Calculated properties

Task: estimate the PBE+D3(BJ) result for the point defect Ta_Nb in Mo₃NbSe₈ (P-6m2) (substituted fraction x = 1/4).
Answer: electronic DOS in a window of about ±0.4 eV centered on the Fermi energy 0.216 states/eV per atom

Q: What does DFT-PBEsol give for W₃Zr₂HfN₆ (P-6)?
A: The electronic DOS in a window of about ±0.4 eV centered on the Fermi energy is 0.134 states/eV per atom and the formation energy referenced to the P-6 phases of HfWN₂ and ZrWN₂ is 8.173 meV/atom.

Task: estimate the AM05 result for Cu substituting for Co in fluorite-type CoSi2 (Fm-3m) (1 in 8).
Answer: electronic DOS in a window of about ±0.4 eV centered on the Fermi energy 0.270 states/eV per atom

Task: estimate the vdW-DF2 result for Zn substituting for Ga in Li2Ga (Cmcm) (1 in 12).
Answer: electronic DOS in a window of about ±0.4 eV centered on the Fermi energy 0.264 states/eV per atom